First-principles data

When monoclinic (P21/c) Hf0.5Zr0.5O2 with N on 9.38% of the anion sites and compensating vacancies on 4.69% of the O sites (stress-free, one quasi-random Hf16Zr16O55N6 cell) is calculated with HSE06 on r2SCAN+rVV10 geometries (remark: not checked against measurements; a more distorted form of the stress-free polar phase is lower), the ΔE vs. Pca2_1 is -87.5 meV per formula unit.
When α-PbO2-structured TiO2 with 1 Er_Ti and 1 Ta_Ti substitutions in 8 formula units (lowest-energy configuration found, zero stress, space group C2) is calculated with r2SCAN+rVV10 (remark: not checked against measurements; the α-PbO2-type cell is partly reconstructed; the α-PbO2-type cell's phonons weren't tested), the average bond length dav of Ti is 1.939 angstrom, the ECoN(Ti) is 5.6, the average bond length dav of Ta is 2.071 angstrom, the ECoN(Ta) is 6.7, the average bond length dav of Er is 2.260 angstrom and the ECoN(Er) is 6.9.
We ran HSE06 on C on La's site in hexagonal La2O3 (P-3m1) (charge +3, spin 1, about C1 symmetry, nucleus: O with 5 La at 2.70 to 2.79 Å and 2 O at 2.94 to 2.99 Å, with the most spin) (remark: a lower, rearranged state exists; not fully relaxed) and found that its ¹⁷O Fermi contact term is -19.3 MHz, its anisotropic ¹⁷O hyperfine coupling constant b (A∥ = a + 2b) is -64.0 MHz, its quadrupolar coupling constant χ of oxygen-17 is -16.2 MHz, its asymmetry parameter of the electric-field-gradient (EFG) tensor is 0.02, its Voronoi spin population of the atom is 0.913 electrons and its s-projected spin magnetization within the atom's PAW sphere is 0.012 electrons.
When a C dangling bond with three Si back bonds near the interface of SiO2 on 4H-SiC{0001} polar faces (0.8 Å into the 4H-SiC from interface 2, the C face, (000-1), of 4H-SiC against SiO2, total charge +1, reaction: among the atoms of C-H + H in a bond of the channel, a step that breaks C-H and Si-H and forms C-H and C-Si) is calculated with HISS (remark: one path at one site in one model; the products have a lower arrangement; the same calculation in HSE06 missed its lab check), the energy of the final state relative to the neutral dangling bond alone, H2 in the gas and a hole at the valence edge of 4H-SiC is -2.08 eV.
We ran PBEsol on Zn substituting for Co at the Σ11 (113)[1-10] symmetric tilt grain boundary in fluorite CoSi2 (one solute atom per 0.94 nm²) (remark: not checked against measurements) and found that its min E_seg vs. substitutional solute in bulk CoSi2 (E_seg < 0: segregation favored) is -0.37 eV.
When the gas-phase reaction ScCl2 → ScCl + Cl is calculated with a collision-limit estimate on CCSD(T)//PBE0-D3(BJ) (remark: not checked against measurements; a ground state's spin is unsure), the log₁₀ of the upper-bound high-pressure-limit rate coefficient in s⁻¹ at 200 °C is -38.3, the log₁₀ of the upper-bound high-pressure-limit rate coefficient in s⁻¹ at 300 °C is -28.9 and the log₁₀ of the upper-bound high-pressure-limit rate coefficient in s⁻¹ at 400 °C is -22.4.
We ran detailed balance with unit sticking on optB88-vdW//rev-vdW-DF2 on CH3F(ads) on Al-terminated CuAl2(001), θ phase (remark: the same calculation in rev-vdW-DF2 missed its lab check on binding energies) and found that its desorption rate constant at 200 °C, log10(k/s⁻¹) is 11.9, its desorption rate constant at 300 °C, log10(k/s⁻¹) is 12.2 and its desorption rate constant at 400 °C, log10(k/s⁻¹) is 12.4.
We ran r2SCAN+rVV10 on the reaction F* + H* → HF(g) (recombinative desorption) at the two atoms of one dimer (Si-F and Ge-H) on otherwise clean Si(001)-2×1 (2.36 nm² surface cell) (remark: not checked against measurements) and found that its reaction energy ΔE with the products at infinite separation is 2.66 eV, its reaction energy (to the adsorbed products, before desorption) is 2.33 eV and its desorption energy E_des of the gaseous product is 0.33 eV.
When an N vacancy near the interface of SiO2 on Si3N4 (0.7 Å into the amorphous Si3N4 from interface 1, at a site bonded to 3 Si) is calculated with HISS (remark: one site in one model; a metastable level in HSE06; the same calculation in HSE06 missed its lab check), the ε(0/-1) − E_VBM, a-Si3N4 is 3.38 eV.
We ran ωB97X-D3(BJ) on gaseous As(OH)⁻ (doublet, anion of: hydroxoarsenic) and found that its As–O separation is 1.878 angstrom.
When polar o-HfO2 co-doped on the cation sublattice with Y (12.5%) and Ta (12.5%) (stress-free, one SQS (Hf24Y4Ta4O64), homogeneous switching, polar layers become spacers and spacers become polar) is calculated with r2SCAN+rVV10, the average displacement of the anions with respect to the cations is 0.566 angstrom and the effective charge per anion over the polarisation reversal path is -1.95 e.
We ran transition-state theory on optB88-vdW//r2SCAN+rVV10 on bis(ethylcyclopentadienyl)ruthenium adsorbed on a full inhibitor layer of butanal (bound by butanal + H* → C4H9O*; 3.0 per nm²), less one molecule per cell, on hydroxylated monoclinic ZrO2(-111), with 4.5 bridging OH per nm² (1.33 nm² cell) (remark: not checked against measurements; with estimated vibrations) and found that its kB T² d ln k_des/dT for molecular desorption at 250 °C is 1.24 eV, its log10 k_des (k_des in s⁻¹) for desorption of the intact molecule at 150 °C is 3.5, its log10 k_des (k_des in s⁻¹) for desorption of the intact molecule at 250 °C is 6.3 and its log10 k_des (k_des in s⁻¹) for desorption of the intact molecule at 350 °C is 8.2.